| formula | case | theory | remark | binding energy of the Ru 3d5/2 photoemission line (zero at the Fermi level, calibrated using one measured line) [eV] | ΔBE(Ru 3d5/2) vs. the substrate peak [eV] |
|---|---|---|---|---|---|
| clean Ru(0001) | surface Ru atom (bonded to H and 9 Ru, and to C of the adsorbate; level with the adsorbate-free surface's top heavy atom; one of 2 alike) beside intact adsorbed Pt(MeCp)Me3, θ = 0.99 nm⁻² | RPBE ΔSCF on r²SCAN+rVV10 geometries | its lab check passed, but had no case like this; partly dissociated, with a bond stretched by over 18%; at best metastable, as a reacted form is lower | 279.73 | -0.26 |